Simulation summary

[r2SCAN+rVV10] C5H9NO3 (space group P21/c): electrons per atom (filled shells, N 2p) = 3.9, band centre from the valence band top (filled shells, N 2p) = -4.92 eV
[r2SCAN+rVV10] Ca8Bi5Sb (space group I-4): electrons per atom (filled shells, Bi 6s) = 1.8, band centre from the Fermi level (filled shells, Bi 6s) = -9.98 eV, electrons per atom (filled shells, Bi 6p) = 4.7, band centre from the Fermi level (filled shells, Bi 6p) = -1.35 eV, electrons per atom (filled shells, Sb 5s) = 1.8, band centre from the Fermi level (filled shells, Sb 5s) = -8.38 eV
[r²SCAN] VMo2NiP4 (space group P-3m1): electrons per atom (filled shells, V 3d) = 4.1, band centre from the Fermi level (filled shells, V 3d) = -2.22 eV, electrons per atom (filled shells, Mo 4d) = 5.4, band centre from the Fermi level (filled shells, Mo 4d) = -3.41 eV, electrons per atom (filled shells, Ni 3d) = 8.8, band centre from the Fermi level (filled shells, Ni 3d) = -3.04 eV
[r²SCAN] GdLuCu2O2Te2 (space group P4mm): electrons per atom (filled shells, Te 5s) = 1.7, band centre from the valence band top (filled shells, Te 5s) = -11.94 eV, electrons per atom (filled shells, Te 5p) = 4.8, band centre from the valence band top (filled shells, Te 5p) = -3.44 eV
[r2SCAN+rVV10] AgHgSe (space group C2/m): electrons per atom (filled shells, Ag 4d) = 9.8, band centre from the valence band top (filled shells, Ag 4d) = -3.97 eV, electrons per atom (filled shells, Hg 5d) = 9.9, band centre from the valence band top (filled shells, Hg 5d) = -6.70 eV, electrons per atom (filled shells, Se 4p) = 4.9, band centre from the valence band top (filled shells, Se 4p) = -2.73 eV
[r2SCAN+rVV10] InSb3S6 (space group P21/m): electrons per atom (filled shells, S 3p) = 4.6, band centre from the valence band top (filled shells, S 3p) = -2.68 eV
[r²SCAN] BaMgIr (space group P4/nmm): electrons per atom (filled shells, Ba 5p) = 6.0, band centre from the Fermi level (filled shells, Ba 5p) = -13.46 eV, electrons per atom (filled shells, Ir 5d) = 8.9, band centre from the Fermi level (filled shells, Ir 5d) = -1.68 eV
[r²SCAN] Sc2AuGa (space group Fm-3m): electrons per atom (filled shells, Sc 3d) = 1.8, band centre from the Fermi level (filled shells, Sc 3d) = -2.29 eV, electrons per atom (filled shells, Au 5d) = 9.6, band centre from the Fermi level (filled shells, Au 5d) = -5.27 eV, electrons per atom (filled shells, Ga 4s) = 1.3, band centre from the Fermi level (filled shells, Ga 4s) = -6.57 eV